Task: estimate the HSEsol result for MgCdZn2O4 [I-4m2].
Answer: conduction-band effective mass 0.23 m0